formula; space group; system; method; remark; result
amorphous In-Ga-Zn oxide (In:Ga:Zn = 1:4:1); -; O atom (bonded to 3 Ga at 1.86 to 1.96 Å), defect-free, quenched sample 7; r2SCAN with semicore states; "such values missed their lab check; a learned potential made the glass"; quadrupole coupling C_Q of ¹⁷O 6.59 MHz
an In vacancy near the interface of Al2O3 on In-terminated InP(001); -; 3.5 Å into the InP from interface 1, the upper cation-terminated (001) face of InP against Al2O3, at a site bonded to 4 P; HISS; "one site in one model; shallow levels aren't counted; the defect moves or rebonds away from this site"; "stable charge with the Fermi level at the VBM of InP 1 e; stable charge with the Fermi level at the CBM of InP -3 e"
polar orthorhombic (Pca21) HfO2 with La on 6.25% of the cation sites and compensating vacancies on 1.56% of the O sites; -; (111) film at +3% biaxial strain, one quasi-random Hf30La2O63 cell, uniform polarization reversal through the tetragonal structure; HSE06 on r2SCAN+rVV10 geometries; "not checked against measurements; probably an upper bound; the tetragonal structure is no minimum here, so the path may pass by others"; switching barrier 41.3 meV per formula unit
interstitial oxygen near the interface of SiO2 on Si3N4; -; 1.5 Å from interface 2 in a-Si3N4, bonded to 3 Si for q = +2 and to 2 Si for q = -2; DFT-HSE06; "one site in one model; the defect moves or rebonds away from this site; its depth differs with its charge; this method missed its lab check; includes rebonding"; mass-weighted displacement ΔQ between the charge states (0/-2) 16.2 amu^½ Å
adsorbate-free Ge(001)-(2×1); -; "reaction Si(SiH3)4(g) → Si(SiH3)3* + SiH3* (dissociative adsorption; the two halves go to facing atoms of two dimer rows) at whichever two nearby dimer atoms give the lowest path (bare Ge and bare Ge), 2.56 nm² supercell"; RPBE//r2SCAN+rVV10; not checked against measurements; "adsorption energy before reaction (negative if bound) 0.80 eV; reaction energy (from the separated reactants to the product) -0.27 eV; reaction energy (from the separated reactants to the product, at the best site found) -0.77 eV"
[In(C5H7O2)2(H2O)2]⁺(aq); -; "octahedral, singlet, ligand bound by 4 carbonyl O; ligand, in any protonation state: acetylacetonate"; ωB97M-V/SMD//B3LYP-D4 with no outer waters; -; "HOMO energy -9.130 eV; LUMO energy (may be a diffuse state) 0.268 eV; continuum solvation energy -271.6 kJ/mol; dipole moment (about the center of mass) 8.70 D"
bimolecular oxidative-addition reaction between Ru(CH2CHCHCH2)(CO)2(g) and H2O(g) producing RuH(CH2CHCHCH2)(OH)(CO)2(g); -; -; PW6B95-D3(BJ)//ωB97X-D3(BJ); "the same calculation in ωB97M-V missed its lab check on transition metals' reaction enthalpies; a species has a lower, rearranged form"; reaction enthalpy at 298 K 16.5 kJ/mol
baddeleyite-type HfO2; -; nearest-neighbor Ti_Hf–Li_i pair, charge +1, atom: Li with 5 O at 1.84 to 2.13 Å, 1 Ti at 2.37 Å and 2 Hf at 2.65 to 2.84 Å, part of the defect; r2SCAN ΔSCF; such values missed their lab check, which had only other elements; "core-level Li 1s binding-energy shift (relative to Li on Hf's site at charge -3) 0.98 eV; initial-state part of the Li 1s shift (relative to Li on Hf's site at charge -3) 1.66 eV; final-state (screening) part of the Li 1s shift (relative to Li on Hf's site at charge -3) -0.68 eV"
the reaction AlH3(N(CH3)3)* → AlH3* + N(CH3)3* on Ru(0001) precovered with 1.3 hfac per nm²; -; 1.59 nm² cell, hfac: hexafluoroacetylacetonate; r2SCAN+rVV10//rev-vdW-DF2; "the same calculation in rev-vdW-DF2 missed its lab check on clean surfaces' barriers; it may split as it lands"; activation barrier from the adsorbed reactant 1.96 eV
sodium adatom on iridium (100); -; -; r2SCAN+rVV10; this method missed its lab check on metal adatoms; adsorption energy from the free atom (negative if bound) -3.218 eV
S/Rh(100) with 7.0 S atoms nm⁻² adsorbed on the originally clean surface; -; reaction 1/2 S2(g) → S(surface), 1.15 nm² supercell; r2SCAN+rVV10; "this method missed its lab check; its electronic state is in doubt; r2SCAN+rVV10's magnetism here may be an artefact"; "mean reaction energy (from zero up to this coverage) -3.79 eV; mean reaction energy (from 3.5 per nm² up to this coverage) -3.63 eV"
wurtzite AlN; P63mc; S on N's site next to Zr on Al's site, charge +1, spin 1/2, about Cs symmetry, nucleus: Zr with 4 N at 2.04 to 2.42 Å and 1 S at 2.44 Å, part of the defect and with the most spin; DFT-HSE06; "hardly checked against measurements for such a metal; the orbital term is left out, and may be large; the isotropic part lacks core polarization"; axial ⁹¹Zr hyperfine coupling b (A∥ = a + 2b) 17.4 MHz
amorphous Ga-Zn mixed oxide with a molar Ga-to-Zn ratio of 2:1; -; "Zn atom (bonded to 4 O; 2.51 Å from the defect) at an O vacancy holding two H (charge +2; as one H on metal and a hydroxyl; the missing O was bonded to 2 Ga and 2 Zn; nearest metals Ga at 1.9 Å, Zn at 1.9 Å, Ga at 2.4 Å, Zn at 2.5 Å and Zn at 3.3 Å)"; DFT-r2SCAN; "not checked against measurements; a learned potential made the glass; without the cell's charged background, about 0.2 eV higher per unit of positive charge; with the core hole its sign may differ"; "initial-state Zn 1s binding-energy shift (relative to its element's mean in the defect-free film) 0.39 eV; initial-state Zn 1s binding-energy shift (relative to the same atom without the defect) 0.12 eV"
fluorinated anatase TiO2 (001) surface bearing 4.7 terminal F/nm²; -; etch step HCl(g) → Cl (on 1 Ti) + H (on 1 O), with the surface's Ti-F formed (HCl splitting its H-Cl bond, starting over Ti and O), 1.28 nm² supercell; ωB97M-V//r2SCAN+rVV10; "not checked against measurements; other bonds change too"; energy of the same dissociation (from the separated reactants to its lowest product found, which may be bonded otherwise than in the equation) -0.70 eV
MoP (molybdenum phosphide); P-6m2; Cd diffusing by the vacancy mechanism, on the P sublattice, in a pair with one P vacancy; PBEsol on r2SCAN geometries; "not checked against measurements; activation energies built on it missed their lab check"; "migration barrier (within the (001) plane) 1.81 eV; upper bound on the migration barrier (in all three dimensions) 4.63 eV; top of the highest hop in which the guest moves (above the lowest guest-vacancy pair) 1.75 eV"
single rhodium atom substituted into the titanium lattice 4.5 Å beneath the (0001) face; -; -; BEEF-vdW on rescaled rev-vdW-DF2 geometries; "the same calculation in rev-vdW-DF2 missed its lab check on pure metals; magnetic, but relaxed without spin"; substitution energy (Rh taken from solid Rh, Ti returned to solid Ti) -1.01 eV
water-induced Si–O bond scission in aqueous Si(OH)3-OSi(OSiH3)3 (a molecular model of SiO2); -; 3 additional explicit water molecules, pure water, associative mechanism; LC-ωPBE-D3(BJ)/SMD//B3LYP-D4; "this method missed its lab check; the change with temperature is unreliable"; "log10 of the Eyring rate per bond in s⁻¹ (80 °C, in pure water) -0.3; log10 of the Eyring rate per bond in s⁻¹ (160 °C, in pure water) 0.2"
an extra Ir atom in phosphosilicate glass with one P to eight Si; -; charge +2, Fermi level at mid-gap, mean over cells' lowest sites; DD-PBE0 on r2SCAN geometries; "not checked against measurements; the glass is a bond-switching model"; solution energy (against a free Ir atom) -0.98 eV
aqueous cleavage of the Si-Ge bond of Si(OH)-Ge at a corner of a ten-atom cage cut from silicon and capped with H, as on a (111) face, with Si elsewhere (a cluster model of SiGe) by OH⁻; -; explicit solvation by 3 extra waters, 1 molar etchant, direct channel, not via an adduct; r2SCAN-D4/SMD//B3LYP-D4; "this method missed its lab check; the change with temperature is unreliable; ωB97M-V's barriers for Ge and SiGe are far above those from measured etch rates"; log10 of the Eyring rate per bond in s⁻¹ (80 °C, 1 mol/L of etchant) 3.1
bilayer of α-In2Se3-type Ga2Te3 (fourfold side down) on α-In2Se3-type Ga2Te3 (fourfold side up) midway between AcBbA BcCaB and AcBbA CaAbC stacking; -; bottom-up stacking notation, uppercase anions; r2SCAN+rVV10; "not checked against measurements; a layer's own planes slip at some shifts, so it may keep its form only by symmetry"; "energy relative to AcBbA BcCaB stacking 16.44 meV per unit cell; interlayer spacing between the facing atomic planes 3.678 Å"
hydrogenated amorphous silicon carbide (a-SiC:H, 42 at.% H, Si40C44H60 cell); -; reaction Si-C + HCl → Si-Cl + H-C of one molecule with one Si-C bond, at a 1.89 Å bond chosen for low product energy, attacked Si: 4 C, leaving C: 1 H + 3 Si at 84°, 113° and 116° to the bond; r2SCAN on r2SCAN+rVV10 geometries; "not checked against measurements; the glass is a bond-switching model"; energy of the molecule beside the bond before it reacts (relative to the free gas and the empty glass) 0.34 eV
zinc-blende InP; F-43m; C on P's site next to a vacancy of P, charge +1, spin 1/2, about Cs symmetry, nucleus: In with 4 P at 2.55 to 2.58 Å, 4.1 Å from the atom with the most spin; DFT-HSE06; this charge is never the stable one; "net spin on the atom (in its Voronoi cell) 0.009 electrons; net s spin on the atom (in its PAW sphere) 0.002 electrons; net p spin on the atom (in its PAW sphere) 0.005 electrons; net d spin on the atom (in its PAW sphere) 0.002 electrons"
hydroxylated monoclinic ZrO2(-111) surface (4.5 bridging OH/nm²); -; "C atom (in C7H11NZr; bonded to 3 H and N; one of 2 alike) of the adsorbed product of the step O-H* + O-Zr(C5H5)(NMe2)2* → (O)2Zr(C5H5)(NMe2)* + HNMe2 (earlier: ZrCp(NMe2)3 binds at O-H and loses NMe2 as HNMe2), coverage = 0.75/nm2"; r2SCAN ΔSCF on r2SCAN+rVV10 geometries; "its lab check passed, but had no case like this; the product may have lower forms"; core-level C 1s binding energy (from the vacuum level of the adsorbate-free surface, calibrated to one measured line) 289.91 eV
a-InGaZnO4 model prepared by cooling at 3 K/ps; -; O atom (of those within 4 Å) whose 1s level changes most at an O vacancy (charge +2); LAK ΔSCF on r2SCAN geometries; "not checked against measurements; a learned potential made the glass; without the cell's charged background, about 0.2 eV higher per unit of positive charge; some sites aren't minima in HSE06; some sites include a lasting rearrangement of the glass"; "core-level O 1s binding-energy shift (relative to its element's mean in the defect-free film, mean over 38 sites) 0.33 eV; core-level O 1s binding-energy shift (relative to its element's mean in the defect-free film, lowest of 38 sites) -0.43 eV; core-level O 1s binding-energy shift (relative to its element's mean in the defect-free film, highest of 38 sites) 1.24 eV; core-level O 1s binding-energy shift (relative to its element's mean in the defect-free film, mean over the 4 sites where it's bonded to 2 In and 2 Ga) 0.36 eV; core-level O 1s binding-energy shift (relative to its element's mean in the defect-free film, mean over the 5 sites where it's bonded to 2 In, 1 Ga and 1 Zn) 0.35 eV; core-level O 1s binding-energy shift (relative to its element's mean in the defect-free film, mean over the 3 sites where it's bonded to 3 In) -0.03 eV"